Computed values

DFT (PBEsol) predicts that Sr2TiNbO6 (P4/mmm, No. 123) (under biaxial strain of +1% in the (001) plane) has a cell parameter a of 4.003 angstrom, a c of 7.877 angstrom, a density of 5.421 g cm⁻³, a ⟨dNN⟩ of 2.130 angstrom, a shortest bond length from O to its first coordination sphere of 1.956 angstrom and a longest O–X distance (X = first-shell neighbor) of 2.001 angstrom.
DFT (PBEsol) gives Sc5In2GaN8 (Cm, No. 8) a cell parameter a of 20.86 angstrom, a lattice constant b of 3.181 angstrom, a c of 5.500 angstrom, a density of 5.818 g cm⁻³, a ⟨dNN⟩ of 2.214 angstrom and a conventional unit cell angle β of 95.74 °.